When monoclinic SrTiF$_{6}$·2H$_{2}$O (P2$_{1}$/c) is calculated with r2SCAN + SOC, the spin splitting of the valence band is 0.00 meV, the spin-splitting parameter α of the valence band is 0.00 eV Å, the spin splitting of the conduction band is 0.00 meV and the spin-splitting parameter α of the conduction band is 0.00 eV Å.
When triclinic C$_{18}$H$_{14}$BrNO$_{2}$S (P$\bar{1}$) is calculated with r2SCAN + SOC, the spin splitting of the valence band is 0.00 meV, the spin-splitting parameter α of the valence band is 0.00 eV Å, the spin splitting of the conduction band is 0.00 meV and the spin-splitting parameter α of the conduction band is 0.00 eV Å.
When monoclinic Rb$_{2}$CaZrSe$_{4}$ (P2/m) is calculated with r2SCAN + SOC, the spin splitting of the valence band is 0.00 meV, the spin-splitting parameter α of the valence band is 0.00 eV Å, the spin splitting of the conduction band is 0.00 meV and the spin-splitting parameter α of the conduction band is 0.00 eV Å.
When monoclinic C$_{32}$H$_{24}$N$_{2}$O$_{8}$Rh$_{2}$ (C2/m) is calculated with r2SCAN + SOC, the spin splitting of the valence band is 0.00 meV, the spin-splitting parameter α of the valence band is 0.00 eV Å, the spin splitting of the conduction band is 0.00 meV and the spin-splitting parameter α of the conduction band is 0.00 eV Å.
When monoclinic BiMgTaO$_{5}$ (P2$_{1}$/c) is calculated with r2SCAN + SOC, the spin splitting of the valence band is 0.00 meV, the spin-splitting parameter α of the valence band is 0.00 eV Å, the spin splitting of the conduction band is 0.00 meV and the spin-splitting parameter α of the conduction band is 0.00 eV Å.
When monoclinic TcO$_{3}$Cl (P2$_{1}$/c) is calculated with r2SCAN + SOC, the spin splitting of the valence band is 0.00 meV, the spin-splitting parameter α of the valence band is 0.00 eV Å, the spin splitting of the conduction band is 0.00 meV and the spin-splitting parameter α of the conduction band is 0.00 eV Å.
When C4H8CdF4MoN2O4 (P3221) is calculated with r2SCAN + SOC, the spin splitting of the valence band is 0.00 meV and the spin splitting of the conduction band is 2 meV.
When Cs2TiF6 (Fm-3m) is calculated with r2SCAN + SOC, the spin splitting of the valence band is 0.00 meV, the spin-splitting parameter α of the valence band is 0.00 eV Å, the spin splitting of the conduction band is 0.00 meV and the spin-splitting parameter α of the conduction band is 0.00 eV Å.